Li2BaTa2O7 (space group I4/mmm), -0.75% uniaxial strain along [110] by PET-OMat-S (machine-learned potential) => strain energy Es 0.510 meV per atom, uniaxial stress σ (positive in tension) -1.761 GPa
Si4C3Ge (space group Amm2), uniaxial [001] strain of +1% by PET-OMat-S (machine-learned potential) => strain energy Es 0.893 meV per atom, uniaxial stress σ (positive in tension) 2.188 GPa
SrAl2SnO6 (space group R32) by rigid-ion Morse (force field) (remark: without LO-TO splitting) => ω_max(Γ) 877 1/cm
rutile-type IrO2, biaxially strained by +0.5% in the (110) plane by DFT (LDA) => calculated electronic band gap 0.0 eV; vs experimental value: unstrained IrO2 (rutile, P42/mnm): band gap = 0 eV (metallic, no gap)
TiNbCSi (space group R3m), P = 2.5 GPa by DFT-PBE => lattice parameter along the a axis 3.067 Å, lattice constant c 19.86 Å, density 5.571 g cm⁻³, mean NN distance 2.280 Å, minimum first-shell coordination distance d_min of Nb 2.184 Å, longest Nb–X distance (X = first-shell neighbor) 2.184 Å
MoAg (space group P4/mmm) by PET-OMat-S (machine-learned potential) => G_VRH 45.39 GPa, Young's modulus E in the Hill approximation 124.6 GPa, polycrystalline Poisson's ratio ν (Hill average) 0.372, aggregate compressional wave velocity VP 4.643 km/s, transverse acoustic velocity vT in polycrystalline form 2.094 km/s, Debye temperature from elastic constants 277.0 K
Nb3VC2 (space group P3m1), +1.5% shear strain between [1-100] and [11-20] by MACE-MPA-0 (machine-learned potential) => lowest Γ-point phonon frequency excluding acoustic modes (imaginary reported as negative) 61.96 1/cm
Bi2Sb4SeTe8 (space group Cm), biaxially strained by +4.5% in the (100) plane by r2SCAN+D3(BJ) => volume 34 Å³/atom
VCo2PtSi2 (space group P21/m) by SevenNet-l3i5 (machine-learned potential) => volume 12 Å³/atom
CrWCN (space group P3m1) by DFT-PBEsol => average DOS within approximately ±0.2 eV of the Fermi level 0.518 states/eV per atom, ⟨vF⟩ 3.523 10⁵ m/s, polarization-averaged intraband plasma energy 4.668 eV, bare in-plane plasma frequency ωp,ab 4.490 eV, free-carrier plasma energy in the c direction 5.004 eV, orientation-averaged ρλ product 8.887 10⁻¹⁶ Ω m²
ScAlO3 (space group C2/m), biaxially strained by -0.75% in the (001) plane by DFT (LDA) => longest O–X distance (X = first-shell neighbor) 2.254 Å, ε⊥ (normal to the (001) plane) 0.539 %
ZnN2O6 (space group Pa-3), uniaxial [111] strain of -1.5% by DFT-PBEsol => volume 12 Å³/atom
Mg14SnSb (space group Amm2), -1.6% biaxial strain in the (001) plane by DFT-PBEsol => longest Sn–X distance (X = first-shell neighbor) 3.345 Å, ε⊥ (normal to the (001) plane) 1.018 %
Ca2SnO4 (space group Pbam), cell parameters taken from Ca2PbO4 by DFT-PBE => calculated electronic band gap 2.4 eV; vs experimental value: unstrained Ca2SnO4 (Pbam): band gap = 5.05 eV
Nb5B6 (space group Cmmm) by DFT-r2SCAN => enthalpy of formation -0.8 eV per atom
CaSn3O4, sheet by DFT-PBEsol (remark: doubtful) => electron affinity (EA) 1.8 eV